Q: What does optB88-vdW//r2SCAN+rVV10 give for an inhibitor layer of butanethiol (bound by BuSH → C4H9S* + ½ H2) on clean Ru(10-10) (cell footprint 0.92 nm²) (remark: r2SCAN+rVV10 missed its lab check on layers' densities and losses; its electronic state is in doubt)?
A: The incremental reaction energy per molecule from 0 to 1.1 molecules per nm² is -2.61 eV.

Task: estimate the r2SCAN+rVV10 result for the reaction O-H* + Mo(NMe2)4 → O-Mo(NMe2)3* + HNMe2 (Mo(NMe2)4 = tetrakis(dimethylamido)molybdenum) at a full inhibitor layer of bis(dimethylamino)dimethylsilane (bound by SiMe2(NMe2)2 + H* → SiC4H12N* + C2H7N; 2.1 per nm²), less one molecule per cell, on amorphous SiO2 film surface with an areal OH density of 4.1/nm² (cell footprint 1.45 nm²) (remark: one patch of a glass that a learned potential made; the reference layer relaxed to a lower form; the slab has a lower form).
Answer: Bader atomic charge of the O atom taking part in the reaction, at the transition state -1.53 e, Bader atomic charge of the H atom taking part in the reaction, at the transition state 0.61 e, Bader atomic charge of the Mo atom taking part in the reaction, at the transition state 1.85 e and Bader atomic charge of the N atom taking part in the reaction, at the transition state -1.17 e

Task: estimate the transition-state theory on optB88-vdW//r2SCAN+rVV10 result for the reaction CoCp(CO)2 → Co(C5H5)(CO)* + CO* (CoCp(CO)2 = dicarbonyl(cyclopentadienyl)cobalt) at a full inhibitor layer of aniline (bound by aniline → C6H6N* + ½ H2; 5.4 per nm²) on bare Cu(111) (1.48 nm² cell, gas at 10 Pa) (remark: not checked against measurements; a surface atom is drawn up, over an unknown barrier; from a constrained structure, not a true saddle; the final products' energy is unknown; with estimated vibrations).
Answer: log10 of the site-normalised net rate (s⁻¹) at 150 °C, parallel reactions not considered -31.6, log10 of the site-normalised net rate (s⁻¹) at 250 °C, parallel reactions not considered -25.7 and log10 of the site-normalised net rate (s⁻¹) at 350 °C, parallel reactions not considered -21.6

Task: estimate the transition-state theory on r2SCAN+rVV10 result for tris(cyclopentadienyl)lanthanum adsorbed on a full inhibitor layer of aniline (bound by aniline → C6H6N* + ½ H2; 4.5 per nm²) on bare TiN(100) (1.78 nm² cell, gas at 10 Pa) (remark: not checked against measurements; its electronic state is in doubt; with estimated vibrations).
Answer: log10 of the equilibrium fractional coverage by the intact molecule at 250 °C, ignoring reactions -6.6

Task: estimate the transition-state theory on r2SCAN+rVV10 result for the reaction HfCl4 → HfCl3* + Cl* at a full inhibitor layer of benzoic acid (bound by PhCOOH → C7H5O2* + ½ H2; 2.0 per nm²), less one molecule per cell, on clean W(110) (A = 1.48 nm², P = 10 Pa) (remark: not checked against measurements; the product can fall back, so it assumes a further step that takes 1 s; with estimated vibrations).
Answer: log10 of the site-normalised net rate (s⁻¹) at 150 °C, parallel reactions not considered -4.8, log10 of the site-normalised net rate (s⁻¹) at 250 °C, parallel reactions not considered -3.8 and log10 of the site-normalised net rate (s⁻¹) at 350 °C, parallel reactions not considered -3.1

Task: estimate the ωB97M-V//r2SCAN+rVV10 result for the reaction MoO2Br* + H2 → MoHO2* + HBr on MoO2Br2-reacted amorphous MoO3 (4.1 OH/nm², molybdenum native-oxide model), i.e. after O-H* + MoO2Br2 → O-MoO2Br* + HBr (cell footprint 1.46 nm²) (remark: not checked against measurements; one patch of a glass that a learned potential made; the precursor's own reaction is doubtful).
Answer: ΔE‡ relative to the separated reactants 1.28 eV, reaction energy with the products still adsorbed, referenced to the separated reactants 0.81 eV, reaction energy from the separated reactants to the separated products 1.13 eV, overall energy change from isolated reactants to isolated products (with annealing of the surface) 0.96 eV and ΔE_des (gaseous product) 0.32 eV

Task: estimate the transition-state theory on r2SCAN+rVV10 result for trichloro(cyclopentadienyl)hafnium adsorbed on a full inhibitor layer of aniline (bound by aniline + OH* → C6H6N* + H2O; 4.2 per nm²), less one molecule per cell, on amorphous HfO2 film surface with an areal OH density of 6.7/nm² (A = 1.19 nm², P = 10 Pa) (remark: not checked against measurements; one patch of a glass that a learned potential made; with estimated vibrations).
Answer: log10 of the equilibrium fractional coverage by the intact molecule at 250 °C, ignoring reactions -7.2

Q: What does r2SCAN+rVV10 give for HfCl4 adsorbed on a full inhibitor layer of pinacolborane (bound by HBpin + H* → BC6H12O2* + H2; 1.7 per nm²) on amorphous Si3N4 with surface densities of 4.3 NH2 and 4.3 NH per nm² (cell footprint 1.16 nm²) (remark: not checked against measurements; one patch of a glass that a learned potential made; the slab has a lower form)?
A: The molecular adsorption energy, E(surface + molecule) − E(surface) − E(molecule) is -1.62 eV.